Simulation summary

With r2SCAN+rVV10, we obtain for a free-standing (101) film of 8 cation layers cut from monoclinic (P21/c) ZrO2 (bare) (remark: this method missed its lab check) a change from the bulk in the spacing between cation layers 1 and 2 (counted from the surface, mean of both faces) of -26.3 %, a change from the bulk in the spacing between cation layers 2 and 3 (counted from the surface, mean of both faces) of 17.4 %, a change from the bulk in the spacing between cation layers 3 and 4 (counted from the surface, mean of both faces) of -3.9 % and a change from the bulk in the spacing between cation layers 4 and 5 (counted from the surface, mean of both faces) of 3.6 %.
With DFT (r2SCAN), we obtain for NiAl in Pm-3m (under a constant hydrostatic pressure of 8 GPa, in tension along [111], other stresses relaxed, stress and strain counted from the hydrostatic state) (remark: past the first instability in r2SCAN) a stiffness of the softest long-wavelength acoustic wave (at 15% tensile strain) of 16.7 GPa, a stiffness of the softest long-wavelength acoustic wave (at 17.5% tensile strain) of 11.8 GPa and a stiffness of the softest long-wavelength acoustic wave (at 20% tensile strain) of 6.9 GPa.